First-principles data

r2SCAN+rVV10 predicts that a film of Fm3̄m Pt(111) on Cmcm Fe₃Al₂Si₄(010) has a work of separation of 4.76 J/m², a shortest distance across of 2.29 Å and a contact potential of 0.764 eV. r2SCAN+rVV10 predicts that Fd-3m Bi2Ir2O7(111) on R3m InSe(0001) (remark: this method failed a lab check: work of separation) has a work of separation of 0.447 J/m². r2SCAN+rVV10 gives Im-3m Li(100) on I4/mmm ZrAl3(001) a work of separation of 2.08 J/m², a shortest distance across of 2.66 Å and a contact potential of -1.23 eV. r2SCAN+rVV10 gives a film of Fm3̄m GeTe(100) on P3̄1m CdAs₂O₆(101̄2) a work of separation of 0.692 J/m², a shortest distance across of 1.77 Å and an interface dipole of -0.610 eV. r2SCAN+rVV10 gives a film of P4₁2₁2 Ti₅Si₄(100) on P6/mmm YSi₂(101̄0) a work of separation of 2.81 J/m², a shortest distance across of 2.20 Å and a contact potential of -0.740 eV. r2SCAN+rVV10 predicts that a film of P4̄3m Cu₃TaSe₄(110) on R3̄m KSmS₂(101̄4) has a work of separation of 0.618 J/m², a shortest distance across of 2.20 Å and an interface dipole of 0.426 eV. r2SCAN+rVV10 predicts that Fm-3m SrO(100) on C2/m AlNbO4(20-1), fit 2 has a work of separation of 1.31 J/m², a shortest distance across of 1.96 Å and an interface dipole of -1.35 eV. r2SCAN+rVV10 predicts that a film of P6₃mc CdSe(0001)A on R3̄m Sb₂Te₃(0001) has a work of separation of 0.357 J/m², a shortest distance across of 3.20 Å and an interface dipole of 0.450 eV. r2SCAN+rVV10 predicts that a film of Fm3̄m Pt(111) on P6₃/mmc Mg(0001), coincidence cell 2 has a work of separation of 3.71 J/m², a shortest distance across of 2.47 Å and a contact potential of 1.84 eV. r2SCAN+rVV10 gives a film of Immm Na₂PtO₂(001) on R3̄m Bi₂GeTe₄(0001) a work of separation of 0.423 J/m², a shortest distance across of 3.14 Å and an interface dipole of -1.77 eV. r2SCAN+rVV10 predicts that Fd-3m NdPt2(110) on Fd-3m LaPt2(110) has a work of separation of 3.48 J/m², a shortest distance across of 2.72 Å and a contact potential of 0.224 eV. r2SCAN+rVV10 predicts that R3m GeTe(11-20) on Fm-3m NdN(100) has a work of separation of 0.833 J/m², a shortest distance across of 1.85 Å and an interface dipole of 1.71 eV. r2SCAN+rVV10 predicts that a film of Pm3̄m BaZrO₃(100) on Fm3̄m PbSe(100) has a work of separation of 1.14 J/m², a shortest distance across of 2.79 Å and an interface dipole of -0.453 eV. r2SCAN+rVV10 predicts that a film of P4₂/mnm GeO₂(110) on F4̄3m GaSb(110) has a work of separation of 1.09 J/m², a shortest distance across of 1.98 Å and an interface dipole of 1.20 eV. r2SCAN+rVV10 predicts that I41/amd ScVO4(101) on F-43m GaAs(110) has a work of separation of 0.420 J/m², a shortest distance across of 2.05 Å and an interface dipole of -0.913 eV. r2SCAN+rVV10 predicts that F-43m SiC(110) on R3m GeTe(11-20) has a work of separation of 2.14 J/m², a shortest distance across of 2.02 Å and an interface dipole of 0.672 eV. r2SCAN+rVV10 gives a film of Pmn2₁ Cu₃PSe₄(110) on P6₃mc GaN(101̄0) a work of separation of 0.825 J/m², a shortest distance across of 1.90 Å and an interface dipole of 0.214 eV. r2SCAN+rVV10 gives In(101) deposited on Ti-terminated CaTiO₃(010) (orthorhombic perovskite type) (remark: this method failed a lab check: a work of adhesion's change between two substrates) a work of separation of 0.640 J/m², a work of adhesion (at most twice the metal's surface energy) of 0.637 J/m² and a contact angle of 76.5 degrees. r2SCAN+rVV10 predicts that Pt₃Sn(111) deposited on BaO-terminated BaZrO₃(001) (cubic perovskite type) (remark: this method failed a lab check: a work of adhesion's change between two substrates) has a work of separation of 0.910 J/m², a work of adhesion (at most twice the metal's surface energy) of 0.907 J/m² and a contact angle of 118 degrees. r2SCAN+rVV10 predicts that a film of Pnma GeS(100) on Fm3̄m NaCl(110) has a work of separation of 0.275 J/m², a shortest distance across of 3.02 Å and an interface dipole of 0.0532 eV. r2SCAN+rVV10 gives a film of Fm3̄m LaSb(100) on Fm3̄m LaTe(100) a work of separation of 1.38 J/m², a shortest distance across of 3.19 Å and a contact potential of 1.00 eV. r2SCAN+rVV10 gives a film of Fd3̄m HfMo₂(110) on P6̄2m NaO(101̄0) (remark: this method failed a lab check: work of separation) a work of separation of 5.08 J/m². r2SCAN+rVV10 gives P4/nmm LaOF(100) on P63/mmc WSe2(0001), fit 2 a work of separation of 0.363 J/m², a shortest distance across of 3.25 Å and an interface dipole of -0.302 eV. r2SCAN+rVV10 predicts that a film of I4̄2d SiO₂(110) on R3̄m NaLuS₂(101̄4), coincidence cell 2 has a work of separation of 1.40 J/m², a shortest distance across of 2.05 Å and an interface dipole of 3.88 eV. r2SCAN+rVV10 gives a film of P6₃/mmc Nb₂AlC(0001) on P2₁/m HfTe₃(001) a work of separation of 2.20 J/m², a shortest distance across of 2.78 Å and a contact potential of 0.0832 eV. r2SCAN+rVV10 gives a film of Fm3̄m Al(100) on Pnma Nb₂C(100), coincidence cell 3 a work of separation of 3.79 J/m², a shortest distance across of 2.07 Å and a contact potential of 0.985 eV. r2SCAN+rVV10 predicts that a film of Fm3̄m Fe₃Si(100) on P4/mmm FePt(001) has a work of separation of 5.77 J/m², a shortest distance across of 2.45 Å and a contact potential of -0.0562 eV. r2SCAN+rVV10 predicts that a film of I4/mcm W₅Si₃(100) on I4/mcm CuAl₂(101) has a work of separation of 3.18 J/m², a shortest distance across of 2.22 Å and a contact potential of -0.282 eV. r2SCAN+rVV10 gives a film of Pnma Sr₃GeO(100) on P4₂/nmc HfO₂(100), coincidence cell 2 a work of separation of 1.19 J/m², a shortest distance across of 2.43 Å and an interface dipole of -0.417 eV. r2SCAN+rVV10 predicts that a film of P6/mmm CoSn(101̄0) on Fm3̄m Au(100), coincidence cell 3 has a work of separation of 2.51 J/m², a shortest distance across of 2.50 Å and a contact potential of -0.782 eV. r2SCAN+rVV10 gives a film of Im3̄m Na(111) on Pbam Ru₅Si₃(100), coincidence cell 3 a work of separation of 1.65 J/m², a shortest distance across of 2.77 Å and a contact potential of -1.98 eV. r2SCAN+rVV10 gives Ta(110) deposited on TiO₂(101) (rutile structure) (remark: this method failed a lab check: a work of adhesion's change between two substrates) a work of separation of 2.94 J/m², a work of adhesion (at most twice the metal's surface energy) of 2.94 J/m² and a contact angle of 88.5 degrees.